First-principles data

1. NiPt<sub>5</sub>Fe<sub>2</sub> (I4/mmm): r2SCAN meta-GGA volume 14 Å3/atom